crystal, symmetry, case, theory, heat of formation [eV/atom], measured
ordered Na₀.₅Li₀.₅La₃Co₂ZnB₂, "P4mm, #99", spin-unpolarized, r²SCAN+rVV10, -0.3, -
AlW₄, "I4/m, #87", -, revTPSS, 0.0, -
beryllium selenide, "R3m, #160", -, HSE06+D3, -0.9, -
CoGeNi, "P6₃/mmc, #194", -, r²SCAN, -0.1, -
Pt₅SeZn, "P4/mmm, #123", -, r²SCAN, -0.2, -
Hf₃Mg₂Se₈, "P2₁3, #198", -, r²SCAN+rVV10, -1.5, -
thorium ditelluride, "P-3m1, #164", -, r²SCAN, -1.4, -
Nb3Cu, P4/nmm, -, r²SCAN, 0.0, -
magnesium aluminate, "P2₁3, #198", -, r²SCAN, -3.2, "MgAl2O4 (spinel, Fd-3m): formation enthalpy -2300.3 kJ/mol (298 K, assessed for consistency with phase equilibria)"
CrVO4, Imma, -, r²SCAN+U, -2.3, -
AlBiO₆PbTi, "P4₂/m, #84", -, GGA-PBEsol, -2.3, -
W2SbTe3, Pmn21, -, r²SCAN+rVV10, 0.0, -
cobalt dioxide, "P-3c1, #165", -, r²SCAN+U+rVV10, -0.8, -
In₃P₄Tl, "I-42m, #121", -, r²SCAN+rVV10, -0.2, -
Ba6Ge14OsSi9O54, Pm, -, r²SCAN, -2.4, -
ordered Cd₀.₅Zn₀.₅F₂, "I4₁/a, #88", -, r²SCAN, -2.5, -
Be₃N₃Ta, "P6₃/mmc, #194", -, r²SCAN, -1.1, -
rubidium pertechnetate, "Pbcn, #60", -, r²SCAN+rVV10, -1.8, -
GaN₇Sc₇, "P3m1, #156", -, r²SCAN, -1.9, -
LuNpS₂, "R-3m, #166", -, r²SCAN, -2.1, -
OSiSr₃, "Pnma, #62", -, r²SCAN, -1.5, -
RbScW2O8, P2/c, -, r²SCAN+rVV10, -2.7, -
Co₁₅CrF₁₆O₂₄Te₈, "P1, #1", -, r²SCAN+U, -1.7, -
Ir₂SiTe₃, "P2₁, #4", -, r²SCAN+rVV10, -0.4, -